[PBEsol on HSE06 geometries] Si, Cuᵢ–Zn_{Si} pair, charge 0, spin 1/2, about Cs symmetry, nucleus: Zn with 4 Si at 2.27 to 2.55 Å and 1 Cu at 2.32 Å, part of the defect, 2.55 Å from the atom with the most spin: net spin within the atom's Voronoi cell = 0.067 electrons
[HSE06 hybrid DFT] 4H-SiC in P63mc, Mg on Si's site, 4H polytype, charge +1, spin 3/2, on the quasi-cubic site of Si, about C3v symmetry, nucleus: Si with 4 C at 1.88 to 1.89 Å, 2.93 Å from the atom with the most spin: net spin within the atom's Voronoi cell = -0.003 electrons, PAW-sphere s spin population of the atom = 0.001 electrons, net p-electron spin within the atom's projector augmented-wave sphere = -0.001 electrons, d contribution to the site's PAW-sphere spin magnetisation = -0.001 electrons